First-principles data

At the r2SCAN+rVV10 level, the band of the Si-O stretch of OH bonded to Si (mixed with the bend of OH bonded to Si; motion of the slab's own bonds; the lower in wavenumber of 2 such; 2 modes per cell) at the reacting site after the step O-Hf(C5H5)(OH)2* + H2O → O-Hf(OH)3* + CpH (earlier: HfCp(NMe2)3 binds at O-H and loses NMe2 as HNMe2, then H2O replaces the grafted group's NMe2 with OH, releasing HNMe2 (twice)) on alpha-cristobalite SiO₂ (101) surface carrying 4.9 × 10¹⁴ single silanols/cm² (cell area 1.6 nm²) (remark: the product may have lower forms) shows a d_avg of the bonds involved in the stretching mode of 1.626 angstrom, a Cartesian IFC between the bonded atoms in the bond direction of 26.8 eV/Å² and a portion of the band attributable to the stated motion of 55 %.